Computed values

1. reaction Ru(PhEt)(chd)* → Ru(chd)* + PhEt* on Ru(0001) precovered with 7.5 NH per nm², 1.59 nm² cell, PhEt: ethylbenzene, chd: 1,3-cyclohexadiene: harmonic transition-state theory on optB88-vdW//rev-vdW-DF2 (remark: the same calculation in rev-vdW-DF2 missed its lab check on clean surfaces' barriers; DFT didn't follow the whole path; may be too fast, as any rise to the separated fragments isn't counted) log10 of the forward rate coefficient in s⁻¹ at 200 °C -2.1, log10 of the forward rate coefficient in s⁻¹ at 300 °C 0.4, log10 of the forward rate coefficient in s⁻¹ at 400 °C 2.2, log10 γ (reaction probability per gas-phase collision with the surface, no blocking by the layer, 300 °C) -7.6
2. MoO2Br2(a) → MoOBr2(a) + O(a) on the Mo(110) surface with a preadsorbed oxygen density of 10.7 atoms/nm², 1.12 nm² cell: harmonic transition-state theory on optB88-vdW//rev-vdW-DF2 (remark: the same calculation in rev-vdW-DF2 missed its lab check on clean surfaces' barriers; the layer rearranges into a higher form than its reference, and a lower one may exist; it may split as it lands; the layer has a lower arrangement that the search missed; the saddle has no imaginary mode on a rigid slab; an earlier saddle may be higher; may be too fast, as any rise to the separated fragments isn't counted) log10 of the forward rate coefficient in s⁻¹ at 200 °C 5.6, log10 of the forward rate coefficient in s⁻¹ at 300 °C 6.8, log10 of the forward rate coefficient in s⁻¹ at 400 °C 7.7